1. amorphous InGaZnO4 quenched at 270 K/ps, In atom (neighbours O at 2.04, 2.09, 2.12 and 2.20 Å; nearest metal Ga at 3.26 Å; 2.16 Å from the defect) with the most spin in its sphere at an O vacancy (charge +1; the missing O was bonded to 2 In and 2 Zn; nearest metals Zn at 1.9 Å, In at 2.2 Å, In at 2.3 Å, Zn at 2.5 Å and Zn at 3.2 Å): r²SCAN (remark: a learned potential made the glass; this form is never the stable one in HSE06) N_s↑ − N_s↓ in the atom's PAW sphere 0.051 electrons, p-electron spin moment of the atom within its PAW sphere 0.028 electrons, d spin density integrated over the atom's PAW sphere 0.007 electrons